Formula & Theory & Remark & Result \\
\hline
amorphous As26Ge20Te49Se5 & r2SCAN+rVV10 & a learned potential made the glass & mass density ρ$_m$ 5.216 g/cc; elastic modulus 20.9 GPa; mean coordination number ⟨r⟩ 2.70; mean bond distance 2.601 Å; E$_{form}$ 0.0568 eV/atom \\
glassy Hf-La-O-N (cation ratio Hf:La = 71:29, N/(N+O) = 0.13) & r2SCAN+rVV10 & a learned potential made the glass & mass density ρ$_m$ 8.474 g/cc; elastic modulus 123 GPa; avg. CN of cations 6.34; mean bond distance 2.239 Å; E$_{form}$ -3.46 eV/atom \\
glassy silicon-carbon-nitrogen (5 at.% Si, 90 at.% C and 5 at.% N, 3.523 g/cm3) & r2SCAN with HSE06's shift & a learned potential made the glass; this method failed a lab check: refractive index & refractive index at a wavelength of 633 nm 2.560 \\
glassy La$_{0.5}$Nb$_{0.42}$Zr$_{0.08}$O$_x$ & r2SCAN+rVV10 & a learned potential made the glass & mass density ρ$_m$ 5.591 g/cc; elastic modulus 78.8 GPa; avg. CN of cations 6.57; mean bond distance 2.278 Å; E$_{form}$ -3.41 eV/atom \\
glassy Si$_{0.38}$B$_{0.12}$C$_{0.5}$:H (8 at.% H, 2.698 g/cm3) & r2SCAN+rVV10 & a learned potential made the glass & elastic modulus 289 GPa; mean bond distance 1.867 Å; E$_{form}$ 0.113 eV/atom; pressure -3.9 GPa \\
glassy B$_{0.4}$C$_{0.24}$N$_{0.36}$:H (50 at.% H, 1.810 g/cm3) & r2SCAN with HSE06's shift & a learned potential made the glass; this method failed a lab check: refractive index & refractive index at a wavelength of 633 nm 1.897 \\
amorphous Al64Ge27Y9 oxide & r2SCAN with HSE06's shift & a learned potential made the glass & calculated optical band gap E$_g$ from the Tauc plot 4.84 eV; refractive index at a wavelength of 633 nm 1.741 \\
glassy La$_{0.5}$Bi$_{0.39}$Hf$_{0.11}$O$_x$ & r2SCAN with HSE06's shift & a learned potential made the glass & calculated optical band gap E$_g$ from the Tauc plot 3.58 eV; refractive index at a wavelength of 633 nm 2.191 \\
glassy Ga–In–As–Se (28 at.% Ga, 5 at.% In, 22 at.% As and 45 at.% Se) & r2SCAN & a learned potential made the glass & zero-frequency dielectric constant 13.4 \\
amorphous Sb5Te56Se39 & r2SCAN+rVV10 & a learned potential made the glass & mass density ρ$_m$ 5.367 g/cc; elastic modulus 18.3 GPa; mean coordination number ⟨r⟩ 2.25; mean bond distance 2.683 Å; E$_{form}$ 0.0808 eV/atom \\
glassy Al$_{0.405}$Mg$_{0.3}$Si$_{0.215}$Y$_{0.08}$O$_x$ & r2SCAN & a learned potential made the glass & E$_{form}$ -3.082 eV/atom \\
glassy Al$_{0.59}$B$_{0.34}$Zr$_{0.07}$O$_x$ & r2SCAN & a learned potential made the glass & zero-frequency dielectric constant 7.79 \\
amorphous W58Ir25Fe17 & r2SCAN & a learned potential made the glass & mass density ρ$_m$ 18.03 g/cc; mean coordination number ⟨r⟩ 12.5; mean bond distance 2.791 Å; E$_{form}$ 0.181 eV/atom \\
glassy Ge–As–Te–S (18 at.% Ge, 5 at.% As, 40 at.% Te and 37 at.% S) & r2SCAN & a learned potential made the glass & zero-frequency dielectric constant 15.1 \\
glassy Zn$_{0.74}$W$_{0.16}$Ge$_{0.1}$O$_x$ & r2SCAN & a learned potential made the glass & zero-frequency dielectric constant 14.5 \\
glassy Zn$_{0.38}$In$_{0.32}$Si$_{0.3}$O$_x$ & r2SCAN & a learned potential made the glass & zero-frequency dielectric constant 10.7 \\